Calculated properties

orthorhombic BaSrF2I2 (Imma, No. 74)
functional: DFT (PBE)
calculated density: 4.577 g/cc
⟨dNN⟩: 2.877 Å
lattice constant a: 6.258 Å
unit-cell edge length b: 6.269 Å
lattice parameter c: 19.12 Å
average distance d_avg from Ba to the 4 nearest atoms: 2.722 Å

monoclinic In2Ga4PSb5 (Pm, No. 6)
functional: DFT (PBE)
calculated density: 5.233 g/cc
⟨dNN⟩: 2.616 Å
lattice constant a: 7.654 Å
unit-cell edge length b: 4.414 Å
lattice parameter c: 10.79 Å
cell angle beta (conventional cell): 90.16 deg

monoclinic HfMoNi2Si8 (P2/m, No. 10)
functional: DFT (PBEsol)
calculated density: 5.802 g/cc
⟨dNN⟩: 2.353 Å
lattice constant a: 6.348 Å
unit-cell edge length b: 3.661 Å
lattice parameter c: 7.891 Å
cell angle beta (conventional cell): 105.8 deg

rhombohedral FeNiHfTiO6 (R3, No. 146)
functional: DFT (PBEsol)
calculated density: 6.844 g/cc
⟨dNN⟩: 1.964 Å
lattice constant a: 5.162 Å
lattice parameter c: 13.78 Å
average distance d_avg from Ti to the 6 nearest atoms: 1.993 Å
average distance d_avg from Hf to the 6 nearest atoms: 2.079 Å

monoclinic Si6Ge3CSn2 (Cm, No. 8)
functional: DFT (r2SCAN)
calculated density: 4.184 g/cc
⟨dNN⟩: 2.284 Å
lattice constant a: 17.00 Å
unit-cell edge length b: 3.897 Å
lattice parameter c: 7.822 Å
cell angle beta (conventional cell): 103.1 deg

scheelite lutetium vanadate
functional: DFT (PBE)
calculated density: 6.849 g/cc
⟨dNN⟩: 1.838 Å
lattice constant a: 5.023 Å
lattice parameter c: 11.14 Å
average distance d_avg from Lu to the 8 nearest atoms: 2.348 Å
measured: LuVO4 (zircon-type, I41/amd): density 6.266 g/cm³ (single crystal, 296 K, X-ray density, single-crystal X-ray diffraction)

Co2Ni2Al3In (I4mm)
functional: DFT (PBEsol)
calculated density: 7.239 g/cc
⟨dNN⟩: 2.480 Å
lattice constant a: 4.012 Å
lattice parameter c: 12.29 Å
average distance d_avg from In to the 8 nearest atoms: 2.597 Å
average distance d_avg from Al to the 8 nearest atoms: 2.505 Å

hexagonal InGaBN3 (P63/m, No. 176)
functional: rev-vdW-DF2
calculated density: 4.690 g/cc
⟨dNN⟩: 1.628 Å
lattice constant a: 5.329 Å
lattice parameter c: 6.833 Å
average distance d_avg from B to the 3 nearest atoms: 1.463 Å
average distance d_avg from Ga to the 3 nearest atoms: 1.856 Å

hexagonal Sr3AlN3 (P63/m, No. 176)
functional: DFT (PBE)
calculated density: 4.036 g/cc
⟨dNN⟩: 2.154 Å
lattice constant a: 7.650 Å
lattice parameter c: 5.388 Å
average distance d_avg from Al to the 3 nearest atoms: 1.862 Å

monoclinic LaYTa2O8 (C2, No. 5)
functional: DFT (PBEsol)
calculated density: 7.754 g/cc
⟨dNN⟩: 1.978 Å
lattice constant a: 7.052 Å
unit-cell edge length b: 11.13 Å
lattice parameter c: 5.086 Å
cell angle beta (conventional cell): 129.6 deg

orthorhombic YScIn4Al2N8 (Fmm2, No. 42)
functional: DFT (PBE)
calculated density: 6.546 g/cc
⟨dNN⟩: 2.208 Å
lattice constant a: 6.453 Å
unit-cell edge length b: 9.229 Å
lattice parameter c: 12.94 Å
average distance d_avg from Sc to the 6 nearest atoms: 2.248 Å

tetragonal strontium zirconium oxide (I4/mcm, No. 140)
functional: DFT (r2SCAN)
calculated density: 5.412 g/cc
⟨dNN⟩: 2.196 Å
lattice constant a: 5.771 Å
lattice parameter c: 8.358 Å
average distance d_avg from Zr to the 6 nearest atoms: 2.093 Å
measured: density 5.3 g/cm³ (tetragonal perovskite, 1173 K, theoretical density), a = 5.85, c = 8.295 Å (tetragonal, high-temperature form, above 900 C)